HSE06 predicts that the orthorhombic Ni1 P1 Ta1 (010) surface (space group Pnma) (7.1 Å thick layer) has a density of states within about 0.2 eV of the Fermi level of 0.414 states/eV per atom.

vdW-DF-C09 gives the tetragonal Hf2 Nb2 Zn1 (101) surface (space group I4/mmm) (9.8 Å thick layer) a density of states within about 0.2 eV of the Fermi level of 1.232 states/eV per atom.

HSE06 gives the rhombohedral Ge4 Pd2 Pt1 (11-20) surface (space group R-3m) (7.9 Å thick layer) a density of states within about 0.2 eV of the Fermi level of 0.384 states/eV per atom.

PBEsol gives the monoclinic C1 Nb1 V1 (010) surface (space group C2/m) (9.0 Å thick layer) a density of states within about 0.2 eV of the Fermi level of 0.683 states/eV per atom.